formula & space group & case & method & mean distance to the closest neighbouring atom [angstrom] & average nearest-neighbor distance at the 4-coordinate In site [angstrom] \\
\hline
AgInBr$_{2}$ & R3m & using the AuAgBr$_{2}$ cell parameters & GGA-PBEsol & 2.797 & 2.971 \\